According to transition-state theory on optB88-vdW//r²SCAN+rVV10, dimethylbis(methylcyclopentadienyl)hafnium adsorbed on a full inhibitor layer of (dimethylamino)trimethylsilane (bound by SiMe3(NMe2) → SiC5H14N* + ½ H2; 1.9 per nm²) on bare Ru(0001) surface (10 Pa gas pressure, 1.57 nm² cell) (remark: not checked against measurements; with estimated vibrations) has a log10 of the equilibrium fractional coverage by the intact molecule, ignoring reactions (250 °C) of -6.6.
At the transition-state theory on HSE06-D3(BJ)//r²SCAN+rVV10 level, the reaction O-H* + Ni(dmap)2 → O-Ni(dmap)* + Hdmap (Ni(dmap)2 = bis(1-dimethylamino-2-propoxo)nickel) at a full inhibitor layer of (dimethylamino)trimethylsilane (bound by SiMe3(NMe2) + H* → SiC3H9* + C2H7N; 2.8 per nm²), less one molecule per cell, on amorphous SiO2 with 4.1 OH per 100 Å² of surface (10 Pa gas pressure, 1.45 nm² cell) (remark: not checked against measurements; no saddle was found; one patch of a glass that a learned potential made; the products lie above the transition state; the slab has a lower form; with estimated vibrations) shows a log10 of the net rate per site in s⁻¹, ignoring competing reactions (150 °C) of -0.4, a log10 of the net rate per site in s⁻¹, ignoring competing reactions (250 °C) of 0.7 and a log10 of the net rate per site in s⁻¹, ignoring competing reactions (350 °C) of 1.4.
According to rev-vdW-DF2//r²SCAN+rVV10, the reaction 2 PC6H6O3* → PC6H6O2* + PC6H5O3* + HO* at a full inhibitor layer of phenylphosphonic acid (bound by PhPO3H2 → PC6H6O3* + ½ H2; 4.7 per nm²) on bare Cu(111) surface (1.48 nm² surface unit cell) (remark: r2SCAN+rVV10 missed its lab check on layers' densities and losses; other bonds change too; the products may lie far above their lowest places) has a reaction energy (to the adsorbed products) of 2.21 eV.
At the optB88-vdW//r²SCAN+rVV10 level, an inhibitor layer of aniline (bound by aniline + OH* → C6H6N* + H2O) on hydroxyl-covered (-111) face of monoclinic-phase HfO2 with 2.3 singly coordinated and 2.3 bridging OH species per nm² (1.31 nm² surface unit cell) (remark: r2SCAN+rVV10 missed its lab check on layers' densities and losses; the full layer is unfavourable at 200 °C and 100 Pa) shows a saturation coverage (until sites run out or further molecules gain over 0.5 eV less than the first) of 4.6 molecules per nm².
According to transition-state theory on optB88-vdW//r²SCAN+rVV10, the reaction [C2H5S]* + Ru(EtCp)2 → EtCp* + [C2H5S]Ru(EtCp) (Ru(EtCp)2 = bis(ethylcyclopentadienyl)ruthenium) at a full inhibitor layer of ethanethiol (bound by EtSH → C2H5S* + ½ H2; 5.0 per nm²), less one molecule per cell, on bare TiN(100) (1.78 nm² cell, gas at 10 Pa) (remark: not checked against measurements; from a constrained structure, not a true saddle; with estimated vibrations) has a log10 of the net rate per site in s⁻¹, ignoring competing reactions (150 °C) of -26.9, a log10 of the net rate per site in s⁻¹, ignoring competing reactions (250 °C) of -21.1 and a log10 of the net rate per site in s⁻¹, ignoring competing reactions (350 °C) of -17.1.
According to transition-state theory on r²SCAN+rVV10, the reaction [C2H5S]* + Hf(NMe2)4 → NMe2* + [C2H5S]Hf(NMe2)3 (Hf(NMe2)4 = tetrakis(dimethylamido)hafnium) at a full inhibitor layer of diethyl disulfide (bound by Et2S2 → 2 C2H5S*; 2.7 per nm²) on bare W(110) (1.48 nm² cell, gas at 10 Pa) (remark: not checked against measurements; with estimated vibrations) has a log10 of the prefactor of the reaction from the adsorbed state in s⁻¹ (250 °C) of 8.5.
At the transition-state theory on ωB97M-V//r²SCAN+rVV10 level, Si3H8 adsorbed on Si(110):H with one Si–H bond per top-layer atom (10 Pa gas pressure, 1.25 nm² cell) (remark: not checked against measurements) shows a log10 of the equilibrium fractional coverage by the intact molecule, ignoring reactions (250 °C) of -8.7.